DFT results

Within DFT-PBEsol, AuAg3 in Pmmn (+2.4% uniaxial strain along [010]) is found to have a d_max from Ag to its first coordination shell of 2.929 Å and a mean lateral strain ε_lat of -0.680 %.